Relaxed structures from a DFT study of these cases:
- bis(ethylcyclopentadienyl)ruthenium adsorbed on aminated monoclinic HfO2(001), with 3.8 bridging NH2 and 3.8 bridging OH per nm²
- the reaction O-H* + Ru(EtCp)2 → O-Ru(EtCp)* + EtCpH (Ru(EtCp)2 = bis(ethylcyclopentadienyl)ruthenium) on aminated monoclinic HfO2(001), with 3.8 bridging NH2 and 3.8 bridging OH per nm²
- the reaction N-H* + Ru(EtCp)2 → N-Ru(EtCp)* + EtCpH (Ru(EtCp)2 = bis(ethylcyclopentadienyl)ruthenium) on aminated monoclinic HfO2(001), with 3.8 bridging NH2 and 3.8 bridging OH per nm²
- the reaction Ru(EtCp)2 → Ru(EtCp)* + EtCp* (Ru(EtCp)2 = bis(ethylcyclopentadienyl)ruthenium) on aminated monoclinic HfO2(001), with 3.8 bridging NH2 and 3.8 bridging OH per nm²

They can include metastable forms and reference structures, such as a clean host or a free molecule. Learned potentials proposed many of the starting structures, and made any amorphous part.

A slab (C14H42Hf32N8O64Ru), relaxed in r2SCAN+rVV10 with the first 40 atoms held:
161
Lattice="10.179 0 0 0 10.3684 0 0 0 35" pbc="T T F"
H 4.284 1.05 6.001
H 9.374 1.047 6
H 4.287 6.232 6
H 9.374 6.232 6.001
H 3.098 2.048 6.49
H 8.188 2.046 6.488
H 3.101 7.232 6.486
H 8.187 7.23 6.488
N 3.767 1.36 6.815
N 8.857 1.359 6.814
N 3.769 6.544 6.813
N 8.856 6.543 6.814
O 4.429 3.962 7.258
O 9.518 3.962 7.258
O 4.428 9.146 7.258
O 9.518 9.146 7.258
H 0.518 0.019 7.366
H 5.608 0.019 7.366
H 0.519 5.203 7.366
H 5.607 5.203 7.37
O 1.145 0.739 7.639
O 6.234 0.739 7.64
O 1.146 5.924 7.638
O 6.234 5.924 7.642
Hf 2.993 4.974 8.156
Hf 8.082 4.974 8.157
Hf 2.992 10.158 8.157
Hf 8.082 10.158 8.157
Hf 5.071 2.412 8.382
Hf 10.161 2.412 8.382
Hf 5.071 7.597 8.382
Hf 10.16 7.596 8.382
O 1.775 3.385 8.637
O 6.864 3.384 8.637
O 1.775 8.568 8.637
O 6.864 8.569 8.637
O 3.574 1.24 9.471
O 8.664 1.239 9.47
O 3.574 6.424 9.47
O 8.663 6.423 9.471
O 4.039 3.896 9.772
O 9.127 3.896 9.774
O 4.042 9.083 9.77
O 9.126 9.081 9.781
O 0.78 1.693 10.33
O 5.872 1.692 10.328
O 0.781 6.875 10.328
O 5.871 6.877 10.328
Hf 2.466 2.773 10.655
Hf 7.555 2.775 10.658
Hf 2.462 7.963 10.651
Hf 7.55 7.964 10.662
Hf 4.705 0.22 11.11
Hf 9.787 0.225 11.113
Hf 4.699 5.404 11.105
Hf 9.784 5.407 11.108
O 1.318 4.298 11.365
O 6.412 4.299 11.366
O 1.323 9.495 11.356
O 6.42 9.493 11.373
O 3.134 1.332 12.047
O 3.128 6.518 12.038
O 8.217 6.522 12.048
O 8.213 1.333 12.056
O 3.623 3.838 12.327
O 8.713 3.835 12.335
O 3.626 9.025 12.315
O 8.716 9.032 12.355
O 0.338 0.868 13.02
O 5.434 0.865 13.021
O 0.331 6.044 13.011
O 5.431 6.05 13.004
Hf 2.049 4.939 13.261
Hf 7.148 4.947 13.268
Hf 2.055 10.133 13.262
Hf 7.163 10.152 13.288
Hf 4.285 2.397 13.721
Hf 9.372 2.398 13.736
Hf 4.281 7.581 13.689
Hf 9.382 7.584 13.725
O 0.888 3.463 14.039
O 5.979 3.47 14.034
O 0.917 8.616 13.986
O 5.998 8.638 14.005
O 2.701 1.273 14.609
O 7.808 1.284 14.64
O 2.72 6.451 14.588
O 7.788 6.466 14.612
O 3.181 3.929 14.894
O 8.278 3.954 14.908
O 3.205 9.12 14.878
O 8.277 9.141 14.969
O 4.952 1.823 15.746
O 4.968 6.996 15.712
O 10.067 6.988 15.727
O 10.035 1.829 15.777
Hf 1.707 7.922 15.949
Hf 6.73 7.961 15.931
Hf 1.676 2.758 15.989
Hf 6.763 2.761 15.986
Hf 3.741 0.214 16.222
Hf 3.755 5.383 16.21
Hf 8.832 5.417 16.233
Hf 8.856 0.226 16.334
O 0.566 9.623 16.553
O 0.506 4.45 16.694
O 5.616 4.47 16.693
O 5.619 9.635 16.678
H 6.236 0.016 16.942
H 1.124 5.156 17.014
H 6.225 5.183 17.005
H 1.141 10.307 16.978
O 2.33 1.237 17.138
O 7.325 1.215 17.142
O 2.345 6.406 17.115
O 7.415 6.491 17.138
N 2.977 9.002 17.538
N 2.971 3.829 17.555
N 8.035 3.852 17.559
N 8.111 9.052 17.771
H 3.621 3.127 17.89
H 8.731 3.203 17.904
H 8.318 8.066 17.899
H 3.639 8.307 17.866
H 0.055 7.437 18.242
H 0.068 2.086 18.342
H 2.4 9.243 18.339
H 7.297 9.26 18.343
H 2.459 4.16 18.366
H 7.523 4.17 18.375
C 10.03 1.489 19.215
C 0.083 7.598 19.314
Ru 9.496 9.772 19.383
H 7.836 1.758 19.54
H 1.881 0.687 19.71
H 2.24 7.308 19.761
C 8.778 1.364 19.89
H 8.09 7.41 19.886
C 0.836 0.765 19.974
C 1.222 7.359 20.123
C 9.115 7.599 20.187
H 6.184 0.658 20.87
H 6.669 9.329 20.918
C 0.199 0.222 21.127
C 8.977 0.563 21.066
C 0.804 7.211 21.45
C 9.586 7.336 21.505
C 6.581 10.239 21.515
H 0.663 9.961 21.872
C 7.938 0.255 22.094
H 1.459 7.069 22.299
H 5.854 10.062 22.309
H 7.796 7.729 22.583
H 7.824 1.141 22.732
H 8.368 6.09 22.715
C 8.709 7.135 22.699
H 8.308 9.827 22.741
C 9.375 7.448 24.035
H 9.74 8.477 24.063
H 0.051 6.793 24.209
H 8.679 7.311 24.863

A slab (C7H32Hf32N8O64Ru), relaxed in r2SCAN+rVV10 with the first 40 atoms held:
144
Lattice="10.179 0 0 0 10.3684 0 0 0 35" pbc="T T F"
H 4.284 1.05 6.001
H 9.374 1.047 6
H 4.287 6.232 6
H 9.374 6.232 6.001
H 3.098 2.048 6.49
H 8.188 2.046 6.488
H 3.101 7.232 6.486
H 8.187 7.23 6.488
N 3.767 1.36 6.815
N 8.857 1.359 6.814
N 3.769 6.544 6.813
N 8.856 6.543 6.814
O 4.429 3.962 7.258
O 9.518 3.962 7.258
O 4.428 9.146 7.258
O 9.518 9.146 7.258
H 0.518 0.019 7.366
H 5.608 0.019 7.366
H 0.519 5.203 7.366
H 5.607 5.203 7.37
O 1.145 0.739 7.639
O 6.234 0.739 7.64
O 1.146 5.924 7.638
O 6.234 5.924 7.642
Hf 2.993 4.974 8.156
Hf 8.082 4.974 8.157
Hf 2.992 10.158 8.157
Hf 8.082 10.158 8.157
Hf 5.071 2.412 8.382
Hf 10.161 2.412 8.382
Hf 5.071 7.597 8.382
Hf 10.16 7.596 8.382
O 1.775 3.385 8.637
O 6.864 3.384 8.637
O 1.775 8.568 8.637
O 6.864 8.569 8.637
O 3.574 1.24 9.471
O 8.664 1.239 9.47
O 3.574 6.424 9.47
O 8.663 6.423 9.471
O 4.041 3.899 9.772
O 9.127 3.897 9.784
O 4.038 9.076 9.772
O 9.126 9.08 9.777
O 0.784 1.69 10.322
O 5.874 1.69 10.321
O 0.781 6.873 10.328
O 5.873 6.876 10.326
Hf 2.46 2.783 10.651
Hf 7.549 2.781 10.661
Hf 2.465 7.956 10.657
Hf 7.556 7.957 10.658
Hf 4.703 0.217 11.1
Hf 9.785 0.229 11.106
Hf 4.702 5.408 11.108
Hf 9.789 5.409 11.121
O 1.316 4.303 11.371
O 6.424 4.318 11.365
O 1.319 9.484 11.362
O 6.412 9.473 11.366
O 3.127 1.332 12.039
O 8.221 1.343 12.04
O 3.137 6.518 12.044
O 8.212 6.523 12.072
O 3.616 3.844 12.318
O 3.628 9.021 12.335
O 8.717 9.028 12.343
O 8.715 3.854 12.363
O 0.341 0.877 13.003
O 5.438 0.865 12.977
O 0.346 6.062 13.016
O 5.443 6.063 13.018
Hf 2.069 4.963 13.277
Hf 7.15 4.96 13.285
Hf 2.04 10.114 13.262
Hf 7.154 10.134 13.269
Hf 4.253 2.366 13.672
Hf 9.385 2.403 13.731
Hf 4.304 7.589 13.732
Hf 9.373 7.589 13.74
O 5.969 3.446 13.954
O 0.896 3.487 14.038
O 0.897 8.633 14.024
O 5.986 8.681 14.074
O 2.677 1.261 14.598
O 7.814 1.251 14.593
O 2.762 6.452 14.612
O 7.79 6.459 14.676
O 3.213 3.92 14.899
O 3.182 9.104 14.903
O 8.291 9.124 14.945
O 8.251 3.921 14.972
O 4.962 1.712 15.626
O 10.091 1.819 15.729
O 10.095 6.958 15.72
O 5.014 7.016 15.783
Hf 6.624 2.819 15.907
Hf 1.704 2.767 15.98
Hf 1.712 7.89 15.983
Hf 6.782 8.004 16.024
Hf 3.716 0.195 16.214
Hf 8.819 0.307 16.237
Hf 3.889 5.325 16.249
Hf 8.884 5.405 16.241
O 5.6 4.311 16.672
O 0.533 4.434 16.69
O 0.491 9.611 16.667
O 5.594 9.676 16.731
H 6.185 0.028 17.036
H 1.173 5.151 16.966
H 1.108 10.312 16.984
O 2.333 1.236 17.146
O 2.369 6.362 17.122
O 7.48 1.479 17.155
O 7.6 6.586 17.271
N 2.994 3.819 17.586
N 2.959 8.984 17.565
N 8.007 9.174 17.599
H 3.62 8.293 17.899
H 8.654 8.468 17.934
H 3.617 3.112 17.957
H 7.09 4.195 18.044
N 8.112 4.244 17.99
H 8.508 3.387 18.357
H 2.461 4.179 18.368
H 2.437 9.306 18.372
H 7.472 9.474 18.406
H 1.066 6.467 18.959
Ru 8.435 5.987 19.085
H 0.571 3.672 19.274
C 0.229 6.448 19.65
H 9.727 8.593 19.681
C 9.599 7.578 20.027
C 0.378 3.926 20.321
C 9.956 5.291 20.385
H 9.83 3.195 20.69
H 2.408 4.555 20.77
C 8.604 7.113 20.918
H 2.117 2.831 21.025
C 1.677 3.825 21.123
C 8.829 5.702 21.151
H 7.814 7.707 21.353
H 8.238 5.06 21.788
H 1.5 4.02 22.182

A slab (C7H32Hf32N8O64Ru), relaxed in r2SCAN+rVV10 with the first 40 atoms held:
144
Lattice="10.179 0 0 0 10.3684 0 0 0 35" pbc="T T F"
H 9.373 1.047 6
H 4.284 1.05 6.001
H 4.287 6.232 6
H 9.374 6.232 6.001
H 3.098 2.048 6.49
H 8.188 2.046 6.488
H 3.101 7.231 6.486
H 8.187 7.23 6.488
N 3.767 1.36 6.815
N 8.857 1.359 6.814
N 3.769 6.543 6.813
N 8.856 6.543 6.814
O 4.429 3.962 7.258
O 9.518 3.962 7.258
O 4.428 9.146 7.258
O 9.518 9.146 7.258
H 0.518 0.019 7.366
H 5.608 0.019 7.366
H 0.519 5.203 7.366
H 5.607 5.203 7.37
O 1.145 0.739 7.639
O 6.234 0.739 7.64
O 1.146 5.925 7.638
O 6.234 5.923 7.642
Hf 2.993 4.974 8.156
Hf 8.082 4.974 8.157
Hf 2.992 10.159 8.157
Hf 8.082 10.158 8.157
Hf 5.071 2.413 8.383
Hf 10.161 2.412 8.382
Hf 5.071 7.597 8.383
Hf 10.16 7.596 8.383
O 1.775 3.385 8.637
O 6.864 3.384 8.637
O 1.775 8.568 8.637
O 6.864 8.569 8.637
O 3.574 1.24 9.471
O 8.664 1.239 9.47
O 3.574 6.424 9.47
O 8.663 6.423 9.471
O 4.039 3.898 9.774
O 9.127 3.896 9.774
O 4.039 9.082 9.773
O 9.129 9.083 9.77
O 0.781 1.692 10.33
O 5.872 1.69 10.328
O 0.782 6.875 10.328
O 5.872 6.875 10.329
Hf 2.464 2.775 10.656
Hf 7.552 2.776 10.658
Hf 2.465 7.96 10.657
Hf 7.555 7.961 10.655
Hf 4.696 0.223 11.111
Hf 9.786 0.222 11.11
Hf 4.699 5.408 11.11
Hf 9.789 5.404 11.108
O 1.323 4.298 11.367
O 6.408 4.296 11.373
O 1.324 9.491 11.362
O 6.408 9.486 11.368
O 3.125 1.333 12.049
O 3.13 6.516 12.045
O 8.217 6.515 12.047
O 8.215 1.335 12.052
O 3.626 3.838 12.332
O 8.714 3.84 12.332
O 3.628 9.023 12.328
O 8.714 9.021 12.315
O 0.331 0.863 13.025
O 5.427 0.872 13.019
O 0.342 6.045 13.007
O 5.431 6.052 13.014
Hf 2.06 4.952 13.266
Hf 7.148 4.951 13.273
Hf 2.054 10.129 13.265
Hf 7.148 10.136 13.263
Hf 4.279 2.403 13.723
Hf 9.376 2.408 13.728
Hf 4.305 7.592 13.725
Hf 9.374 7.578 13.71
O 0.889 3.475 14.037
O 5.977 3.467 14.044
O 0.9 8.631 14.006
O 5.996 8.651 14.031
O 2.695 1.283 14.613
O 7.789 1.279 14.633
O 2.723 6.463 14.608
O 7.803 6.456 14.617
O 3.185 3.944 14.902
O 8.271 3.941 14.901
O 3.186 9.127 14.89
O 8.294 9.115 14.865
O 10.068 6.987 15.735
O 4.946 1.831 15.767
O 10.04 1.841 15.759
O 4.977 7.005 15.757
Hf 1.668 2.775 15.995
Hf 6.761 2.755 15.973
Hf 1.695 7.922 15.965
Hf 6.785 7.983 16.012
Hf 3.72 0.225 16.22
Hf 8.889 0.173 16.195
Hf 3.767 5.402 16.223
Hf 8.838 5.406 16.23
O 0.564 9.635 16.62
O 5.556 9.64 16.623
O 0.52 4.459 16.717
O 5.638 4.46 16.682
H 6.189 10.337 16.933
H 1.149 5.178 16.998
H 6.25 5.178 16.989
H 1.16 10.36 16.96
O 2.325 6.4 17.137
O 2.282 1.235 17.152
O 7.352 1.162 17.158
O 7.436 6.44 17.158
N 8.065 3.784 17.533
N 2.979 9.004 17.548
N 3 3.827 17.559
N 8.011 9.089 17.554
H 8.745 3.093 17.835
H 3.659 3.124 17.874
H 3.666 8.33 17.864
H 8.614 8.332 17.865
H 2.491 4.137 18.378
H 7.548 4.058 18.361
H 2.463 9.298 18.369
Ru 7.992 0.192 18.936
H 0.511 8.679 19.063
H 0.495 1.11 19.321
H 8.665 7.253 19.669
C 9.775 0.83 19.858
H 0.034 6.481 20.045
H 8.722 2.794 20.149
C 0.113 8.64 20.083
C 8.746 1.727 20.305
C 9.56 7.319 20.294
C 9.451 9.858 20.299
H 0.983 8.686 20.751
C 7.751 0.954 20.949
C 8.186 9.942 20.952
H 9.249 7.2 21.334
H 6.833 1.33 21.375
H 7.64 9.111 21.373

A slab (C7H32Hf32N8O64Ru), relaxed in r2SCAN+rVV10 with the first 40 atoms held:
144
Lattice="10.179 0 0 0 10.3684 0 0 0 35" pbc="T T F"
H 4.284 1.05 6.001
H 9.374 1.047 6
H 4.287 6.232 6
H 9.374 6.232 6.001
H 3.098 2.048 6.49
H 8.188 2.046 6.488
H 3.101 7.232 6.486
H 8.187 7.23 6.488
N 3.767 1.36 6.815
N 8.857 1.359 6.814
N 3.769 6.544 6.813
N 8.856 6.543 6.814
O 4.429 3.962 7.258
O 9.518 3.962 7.258
O 4.428 9.146 7.258
O 9.518 9.146 7.258
H 0.518 0.019 7.366
H 5.608 0.019 7.366
H 0.519 5.203 7.366
H 5.607 5.203 7.37
O 1.145 0.739 7.639
O 6.234 0.739 7.64
O 1.146 5.924 7.638
O 6.234 5.924 7.642
Hf 2.993 4.974 8.156
Hf 8.082 4.974 8.157
Hf 2.992 10.158 8.157
Hf 8.082 10.158 8.157
Hf 5.071 2.412 8.382
Hf 10.161 2.412 8.382
Hf 5.071 7.597 8.382
Hf 10.16 7.596 8.382
O 1.775 3.385 8.637
O 6.864 3.384 8.637
O 1.775 8.568 8.637
O 6.864 8.569 8.637
O 3.574 1.24 9.471
O 8.664 1.239 9.47
O 3.574 6.424 9.47
O 8.663 6.423 9.471
O 4.038 3.898 9.774
O 9.127 3.896 9.774
O 4.039 9.082 9.773
O 9.128 9.082 9.772
O 0.781 1.691 10.329
O 5.871 1.691 10.328
O 0.782 6.874 10.327
O 5.872 6.876 10.329
Hf 2.464 2.775 10.655
Hf 7.552 2.777 10.658
Hf 2.465 7.959 10.657
Hf 7.554 7.962 10.656
Hf 4.696 0.223 11.111
Hf 9.785 0.222 11.111
Hf 4.699 5.407 11.11
Hf 9.789 5.405 11.109
O 1.321 4.296 11.369
O 6.409 4.298 11.372
O 1.322 9.488 11.363
O 6.41 9.488 11.367
O 3.125 1.333 12.048
O 3.13 6.517 12.045
O 8.216 6.515 12.048
O 8.215 1.336 12.05
O 3.625 3.839 12.331
O 8.714 3.841 12.333
O 3.629 9.023 12.327
O 8.714 9.022 12.321
O 0.333 0.866 13.023
O 5.426 0.871 13.02
O 0.343 6.049 13.006
O 5.431 6.05 13.014
Hf 2.059 4.952 13.267
Hf 7.149 4.954 13.273
Hf 2.054 10.129 13.264
Hf 7.148 10.137 13.265
Hf 4.277 2.403 13.722
Hf 9.375 2.407 13.728
Hf 4.306 7.593 13.723
Hf 9.375 7.578 13.713
O 0.886 3.478 14.042
O 5.977 3.468 14.04
O 0.896 8.637 14.012
O 6.004 8.645 14.027
O 2.692 1.284 14.612
O 7.793 1.278 14.628
O 2.725 6.464 14.607
O 7.802 6.458 14.621
O 3.184 3.944 14.901
O 8.271 3.943 14.901
O 3.186 9.128 14.886
O 8.294 9.115 14.878
O 10.07 6.983 15.734
O 4.942 1.836 15.762
O 10.038 1.838 15.763
O 4.982 7.006 15.755
Hf 1.666 2.775 15.998
Hf 6.759 2.76 15.967
Hf 1.696 7.924 15.967
Hf 6.786 7.984 16.015
Hf 3.717 0.228 16.216
Hf 8.892 0.169 16.204
Hf 3.768 5.402 16.221
Hf 8.838 5.407 16.233
O 0.565 9.634 16.634
O 5.555 9.642 16.602
O 0.519 4.459 16.723
O 5.64 4.465 16.681
H 6.183 10.345 16.903
H 1.149 5.178 17.002
H 6.25 5.18 16.994
H 1.162 10.359 16.971
O 7.338 1.157 17.131
O 2.328 6.4 17.135
O 2.284 1.236 17.152
O 7.444 6.451 17.164
N 8.061 3.78 17.535
N 2.988 9.002 17.537
N 3.002 3.828 17.557
N 8.015 9.116 17.587
H 8.74 3.091 17.841
H 3.682 8.33 17.846
H 3.659 3.123 17.871
H 8.552 8.335 17.951
H 2.495 4.139 18.378
H 7.549 4.063 18.363
H 2.462 9.274 18.359
Ru 7.823 0.215 18.955
H 0.046 8.095 19.034
H 1.033 10.36 19.445
H 9.745 2.198 19.811
H 1.531 7.927 19.965
C 0.515 8.324 19.992
C 9.034 1.468 20.174
C 0.514 9.826 20.25
C 9.336 0.066 20.405
H 7.16 2.656 20.494
C 7.687 1.716 20.558
H 10.152 7.788 20.773
C 8.146 9.823 20.913
C 7.13 0.473 20.963
H 8.027 8.792 21.21
H 1.083 10.038 21.165
H 6.1 0.316 21.251

A slab (C14H42Hf32N8O64Ru), relaxed in r2SCAN+rVV10 with the first 40 atoms held:
161
Lattice="10.179 0 0 0 10.3684 0 0 0 35" pbc="T T F"
H 4.284 1.05 6.001
H 9.374 1.047 6
H 4.287 6.232 6
H 9.374 6.232 6.001
H 3.098 2.048 6.49
H 8.188 2.046 6.488
H 3.101 7.232 6.486
H 8.187 7.23 6.488
N 3.767 1.36 6.815
N 8.857 1.359 6.814
N 3.769 6.544 6.813
N 8.856 6.543 6.814
O 4.429 3.962 7.258
O 9.518 3.962 7.258
O 4.428 9.146 7.258
O 9.518 9.146 7.258
H 0.518 0.019 7.366
H 5.608 0.019 7.366
H 0.519 5.203 7.366
H 5.607 5.203 7.37
O 1.145 0.739 7.639
O 6.234 0.739 7.64
O 1.146 5.924 7.638
O 6.234 5.924 7.642
Hf 2.993 4.974 8.156
Hf 8.082 4.974 8.157
Hf 2.992 10.158 8.157
Hf 8.082 10.158 8.157
Hf 5.071 2.412 8.382
Hf 10.161 2.412 8.382
Hf 5.071 7.597 8.382
Hf 10.16 7.596 8.382
O 1.775 3.385 8.637
O 6.864 3.384 8.637
O 1.775 8.568 8.637
O 6.864 8.569 8.637
O 3.574 1.24 9.471
O 8.664 1.239 9.47
O 3.574 6.424 9.47
O 8.663 6.423 9.471
O 4.039 3.896 9.769
O 9.128 3.894 9.771
O 4.029 9.082 9.793
O 9.133 9.08 9.774
O 0.794 1.675 10.319
O 5.868 1.689 10.331
O 0.786 6.868 10.312
O 5.874 6.876 10.323
Hf 2.466 2.776 10.656
Hf 7.554 2.773 10.651
Hf 2.452 7.964 10.665
Hf 7.554 7.963 10.656
Hf 4.696 0.225 11.12
Hf 9.801 0.218 11.115
Hf 4.697 5.411 11.101
Hf 9.783 5.411 11.102
O 1.311 4.292 11.363
O 6.407 4.3 11.36
O 1.314 9.462 11.42
O 6.409 9.487 11.362
O 8.229 1.33 12.042
O 3.129 6.526 12.038
O 8.217 6.518 12.042
O 3.122 1.336 12.07
O 3.623 3.839 12.316
O 8.706 3.842 12.325
O 8.721 9.026 12.328
O 3.615 9.043 12.39
O 0.366 0.895 13.006
O 5.434 0.87 13.011
O 0.366 6.095 12.975
O 5.419 6.055 13.006
Hf 2.066 4.967 13.245
Hf 7.132 4.944 13.258
Hf 7.144 10.122 13.268
Hf 2.072 10.153 13.331
Hf 4.284 2.393 13.721
Hf 9.35 2.383 13.703
Hf 4.279 7.584 13.742
Hf 9.389 7.585 13.717
O 0.849 3.515 14.038
O 5.973 3.465 14.03
O 5.992 8.627 14.005
O 0.872 8.72 14.121
O 7.794 1.262 14.598
O 7.815 6.448 14.591
O 2.701 6.461 14.595
O 2.715 1.295 14.68
O 3.173 3.946 14.86
O 8.267 3.921 14.898
O 8.285 9.106 14.887
O 3.192 9.145 15.054
O 4.955 1.804 15.734
O 10.053 1.784 15.707
O 10.077 6.946 15.703
O 4.985 6.954 15.713
Hf 1.622 2.81 15.906
Hf 6.782 7.896 15.94
Hf 6.784 2.736 15.984
Hf 1.623 7.996 16.045
Hf 8.857 0.163 16.247
Hf 3.751 5.396 16.192
Hf 8.839 5.377 16.216
Hf 3.812 0.259 16.397
O 5.593 9.563 16.593
O 5.596 4.415 16.696
O 0.529 4.47 16.712
O 0.431 9.519 16.911
H 6.218 5.127 16.999
H 1.154 5.195 16.974
H 6.182 10.212 17.039
H 1.375 0.461 17.082
O 7.45 1.222 17.113
O 2.376 6.45 17.121
O 7.406 6.37 17.125
O 2.064 1.183 17.158
N 2.944 3.772 17.479
N 7.97 8.968 17.497
N 8.081 3.805 17.558
H 3.663 3.145 17.818
H 8.72 8.353 17.791
H 8.724 3.094 17.886
N 2.85 9.038 17.865
H 4.936 2.012 18.185
H 3.498 8.313 18.161
H 2.421 4.038 18.306
H 7.439 9.185 18.333
H 7.547 4.101 18.367
H 2.992 9.788 18.57
C 4.61 1.152 18.768
Ru 0.924 8.784 18.859
H 6.649 0.312 19.112
H 8.742 7.057 19.172
H 1.032 5.986 19.289
H 3.535 6.303 19.287
C 5.629 0.396 19.457
H 2.578 1.762 19.533
C 3.509 1.241 19.703
C 9.592 7.493 19.681
C 0.721 6.898 19.774
C 3.586 6.219 20.375
C 9.613 8.708 20.413
H 8.794 9.401 20.542
C 1.545 7.707 20.621
H 3.078 5.293 20.656
H 4.632 6.123 20.668
C 5.145 10.322 20.669
C 3.822 0.483 20.815
H 3.556 8.325 20.845
C 2.954 7.434 21.043
C 0.757 8.844 20.969
H 6.531 8.786 21.21
H 1.111 9.69 21.541
H 3.179 0.311 21.67
C 5.902 9.539 21.699
H 7.493 0.621 21.981
H 2.966 7.3 22.131
H 5.206 8.982 22.335
C 6.777 0.06 22.586
H 6.165 0.79 23.119
H 7.332 9.842 23.322

A slab (C14H42Hf32N8O64Ru), relaxed in r2SCAN+rVV10 with the first 40 atoms held:
161
Lattice="10.179 0 0 0 10.3684 0 0 0 35" pbc="T T F"
H 4.284 1.05 6.001
H 9.374 1.047 6
H 4.287 6.232 6
H 9.374 6.232 6.001
H 3.098 2.048 6.49
H 8.188 2.046 6.488
H 3.101 7.232 6.486
H 8.187 7.23 6.488
N 3.767 1.36 6.815
N 8.857 1.359 6.814
N 3.769 6.544 6.813
N 8.856 6.543 6.814
O 4.429 3.962 7.258
O 9.518 3.962 7.258
O 4.428 9.146 7.258
O 9.518 9.146 7.258
H 0.518 0.019 7.366
H 5.608 0.019 7.366
H 0.519 5.203 7.366
H 5.607 5.203 7.37
O 1.145 0.739 7.639
O 6.234 0.739 7.64
O 1.146 5.924 7.638
O 6.234 5.924 7.642
Hf 2.993 4.974 8.156
Hf 8.082 4.974 8.157
Hf 2.992 10.158 8.157
Hf 8.082 10.158 8.157
Hf 5.071 2.412 8.382
Hf 10.161 2.412 8.382
Hf 5.071 7.597 8.382
Hf 10.16 7.596 8.382
O 1.775 3.385 8.637
O 6.864 3.384 8.637
O 1.775 8.568 8.637
O 6.864 8.569 8.637
O 3.574 1.24 9.471
O 8.664 1.239 9.47
O 3.574 6.424 9.47
O 8.663 6.423 9.471
O 4.039 3.898 9.773
O 9.128 3.897 9.774
O 4.038 9.082 9.775
O 9.127 9.081 9.775
O 0.783 1.689 10.327
O 5.872 1.689 10.328
O 0.782 6.874 10.327
O 5.871 6.875 10.328
Hf 2.464 2.776 10.656
Hf 7.553 2.776 10.656
Hf 2.464 7.959 10.657
Hf 7.553 7.96 10.658
Hf 4.698 0.223 11.111
Hf 9.788 0.223 11.11
Hf 4.698 5.407 11.109
Hf 9.787 5.407 11.11
O 1.319 4.3 11.367
O 6.41 4.3 11.368
O 1.319 9.481 11.372
O 6.409 9.482 11.371
O 3.127 1.332 12.048
O 8.218 1.333 12.045
O 3.128 6.517 12.045
O 8.216 6.517 12.048
O 3.624 3.838 12.327
O 8.714 3.839 12.329
O 3.625 9.024 12.334
O 8.714 9.023 12.334
O 0.34 0.868 13.015
O 5.43 0.869 13.014
O 0.339 6.054 13.015
O 5.429 6.055 13.015
Hf 2.057 4.95 13.266
Hf 7.146 4.951 13.268
Hf 2.055 10.131 13.271
Hf 7.147 10.134 13.27
Hf 4.284 2.4 13.718
Hf 9.378 2.403 13.72
Hf 4.29 7.588 13.724
Hf 9.376 7.585 13.725
O 0.895 3.465 14.029
O 5.981 3.465 14.028
O 0.89 8.652 14.038
O 5.984 8.654 14.04
O 2.707 1.276 14.614
O 7.803 1.278 14.608
O 2.71 6.464 14.609
O 7.796 6.463 14.615
O 3.19 3.941 14.891
O 8.277 3.942 14.896
O 3.186 9.124 14.906
O 8.279 9.125 14.908
O 4.956 1.817 15.752
O 10.051 1.82 15.757
O 4.964 7.005 15.756
O 10.049 7.001 15.757
Hf 1.685 2.754 15.98
Hf 6.764 2.759 15.974
Hf 1.677 7.941 15.989
Hf 6.769 7.945 15.995
Hf 3.749 0.21 16.235
Hf 8.845 0.213 16.229
Hf 3.752 5.397 16.22
Hf 8.838 5.396 16.229
O 0.527 4.456 16.675
O 5.617 4.457 16.679
O 0.524 9.635 16.695
O 5.609 9.634 16.7
H 1.151 5.172 16.973
H 6.235 5.173 16.982
H 1.143 10.353 16.997
H 6.232 10.354 16.987
O 2.312 1.224 17.143
O 7.387 1.218 17.122
O 2.314 6.404 17.134
O 7.409 6.411 17.147
N 2.995 3.82 17.538
N 8.056 3.812 17.552
N 2.976 9.003 17.566
N 8.074 9.015 17.57
H 3.671 3.128 17.842
H 8.696 3.113 17.914
H 3.641 8.311 17.892
H 8.74 8.318 17.885
H 7.513 4.124 18.349
H 2.493 4.102 18.372
H 2.445 9.299 18.378
H 7.551 9.306 18.388
H 0.421 3.446 18.787
H 0.819 6.437 19.217
H 7.68 1.319 19.254
H 5.41 2.429 19.366
C 0.632 3.367 19.842
H 8.808 5.331 19.797
H 9.841 7.581 19.923
H 1.943 1.561 19.968
H 4.499 3.729 20.149
C 0.263 6.69 20.125
C 7.892 1.291 20.315
C 5.177 2.893 20.33
H 6.949 4.116 20.4
C 1.438 2.371 20.475
H 9.196 9.849 20.524
C 9.552 5.527 20.575
C 0.158 4.283 20.837
H 4.649 2.153 20.935
H 0.996 6.945 20.893
C 8.689 0.313 20.988
C 6.459 3.356 21.019
C 7.4 2.221 21.288
Ru 9.59 2.275 21.265
H 8.997 5.806 21.475
C 1.468 2.664 21.873
H 6.22 3.853 21.964
C 0.681 3.837 22.095
C 8.697 0.632 22.381
C 7.902 1.805 22.563
H 1.991 2.098 22.629
H 0.509 4.315 23.048
H 9.208 0.082 23.156
H 7.703 2.298 23.504
